Calculated properties

crystal; space group; method; result
Cu3Mo2O9; Pnma; r²SCAN+U; magnetic moment 0.00 μB/atom
AlGa₃Se₃Te; P3m1, #156; r²SCAN+D4; incompressibility 29 GPa